r2SCAN meta-GGA gives the (001) europium(II) hydride surface (space group Pnma, No. 62) (thickness t = 10.4 Å) a conduction band minimum below the vacuum level of 1.77 eV.

DFT-LDA gives TaCo2Al (space group Fm-3m) a magnetic moment per atom of 0.34 μB/atom. As measured, it has a saturation moment per atom of 0.375 μB (L2_1).

vdW-DF3-opt1 gives the (11-20) CGaZr2 surface (space group R3m, No. 160) (thickness t = 9.9 Å) a work function of 3.05 eV.

r²SCAN+SOC gives Ag substituting for Cd in RaCd2Sb2 (space group P-3m1) (1 in 12) (remark: doubtful: it includes the strain energy of another functional's geometry) a substitution energy of 0.76 eV.

GGA-PBEsol predicts that the (001) surface of Ti4C2O (space group C2/m) (13.9 Å film) has a density of states N(E) averaged over approximately E_F ± 0.2 eV of 0.573 states/eV per atom.

SG4 gives an arsenic-for-germanium substitution in GeNi3PtSi3 (space group R3, No. 146) (substitution level 1/4) (remark: doubtful: the average over energy may be far from the value at the Fermi level itself, and can even change the other way) a density of states N(E) averaged over approximately E_F ± 0.4 eV of 0.408 states/eV per atom.

SCAN+rVV10 predicts that a nitrogen-for-oxygen substitution (next to 1 Fe) in FeO8SbSr4 (space group Cmmm, No. 65) (substitution level 1/16) (remark: not the ground state; doubtful: it includes the strain energy of another functional's geometry) has a substitution energy of 4.41 eV.

r²SCAN+rVV10 predicts that a lead-for-germanium substitution in thortveitite-type indium germanate (substitution level 1/6) has a calculated max. energy gap near E_F of 2.164 eV and a calculated energy of the lowest unoccupied state relative to the highest occupied state of 2.164 eV. When undoped In2Ge2O7 (C2/m) is measured, the band gap is 4.43 eV.